Calculated properties

Within r2SCAN, maricite-type AgMgVO4 is found to have an electron effective mass of 2.80 electron masses.
tetragonal Pd9In2Sb (P4/mmm) was studied in r2SCAN, where its electrons per atom (filled shells, Sb 5s) equals 1.6, its band centre from the Fermi level (filled shells, Sb 5s) equals -9.69 eV, its electrons per atom (filled shells, Sb 5p) equals 3.0 and its band centre from the Fermi level (filled shells, Sb 5p) equals -4.83 eV.
Within r2SCAN, monoclinic TaW (C2/m) is found to have a colour CIELAB (L*) of 78, a colour CIELAB (a*) of 1, a colour CIELAB (b*) of 2 and a colour CIELAB (C*) of 3.
monoclinic ordered SnSe0.75S0.25 (P2/c) was studied in r2SCAN+rVV10, where its formation energy equals -0.43 eV per atom.
Within r2SCAN, tetragonal Cs3TlF6 (I4/mmm) is found to have an electron mass (in the ab plane) of 0.68 m_e and an electron mass (along c) of 0.74 m_e.
Within r2SCAN, orthorhombic LaRh2Pd3 (Cmmm) is found to have a nearest neighbours (Rh–Rh) of 2.63 Å, a nearest neighbours (Rh–Pd) of 2.66 Å and a nearest neighbours (La–Pd) of 3.07 Å.
rhombohedral YSc4Al2 (R-3m) was studied in r2SCAN, where its elastic constant (C11) equals 131 GPa, its elastic constant (C12) equals 41.8 GPa, its elastic constant (C13) equals 26.1 GPa, its elastic constant (C33) equals 140 GPa, its elastic constant (C44) equals 41.3 GPa and its elastic constant (C14) equals 22.4 GPa.
Within r2SCAN, rhombohedral Cs4La3PuO8 (R-3m) is found to have a magnetic moment of 0.31 μB per atom.